Computed values

## isolated GeO2(110) slab of 4 cation planes built from the α-PbO2-like Pbcn phase, top and bottom surfaces each with 3 H2O added per 33 Å², Miller indices of the 4.3 × 5.3 × 4.8 Å cell
r²SCAN on r²SCAN+rVV10 geometries results
remark: not checked against measurements; some molecules are loosely bound and turn easily; sensitive to the arrangement of H
magnitude of the difference between its faces' vacuum levels: 0.01 eV